Simulation summary

[rev-vdW-DF2] α-cristobalite SiO2(101) with 4.9 single silanols per nm², band of the Si-O stretch of OH bonded to Si (mixed with the bend of OH bonded to Si; motion of the slab's own bonds; the lower in wavenumber of 2 such; one mode per cell) at the reacting site after the step O-HfCl3* + iPrOH → O-HfCl2(OiPr)* + HCl (earlier: HfCl4 binds at O-H and loses Cl as HCl), 1.6 nm² cell (remark: not checked against measurements; the product may have lower forms): out-of-plane IR intensity per cell = 63 km/mol